crystal	symmetry	case	functional	remark	result
ZnF2(110)	-	ligand transfer F* + HCl → Cl* + HF, which hands Cl to a top Zn atom (originally bonded to 5 F), 1.65 nm² cell	ωB97M-V//r²SCAN+rVV10	not checked against measurements	E_rxn, isolated reactants to isolated products -0.11 eV; energy of the adsorbed product state with respect to the separated reactants -0.80 eV; desorption energy (E_des) of the gas-phase product 0.68 eV; reaction energy with the surface in its lowest-energy configuration found, separated reactants to separated products -0.29 eV
clean Mo(110)	-	surface Mo atom (bonded to 10 Mo, and to Al of the adsorbate; 0.1 Å below the adsorbate-free surface's top heavy atom; one of 2 alike) beside the adsorbed product of the step AlMe3 → AlMe2* + Me*, θ = 0.89 nm⁻²	r²SCAN+rVV10	the product may have lower forms	lower end of the Mo–Mo bond-length range 2.61 Å; longest Mo–Mo bond 3.25 Å; Mo–Al(ads) bond length 2.71 Å
(H2)_i in a-InGaZnO4	-	-	HSE	a learned potential made the glass; not checked against measurements	SD across sites bordering voids of the minimum one-step dissociation barrier of H2 to M–H and OH (charge state 0) 0.14 eV; std. dev. among sites neighboring voids of the lowest single-hop Ea for H2 migration (charge 0) 0.53 eV
Al2O3	R-3c	α-Al2O3 structure type, tensile axis ∥ [2-1-10], other σij = 0	r²SCAN	this method missed its lab check; in r2SCAN an instability sets in before the peak	ideal strength in tension (first peak of the true stress vs. strain curve) 42.2 GPa; normalised ideal strength σid/E 0.097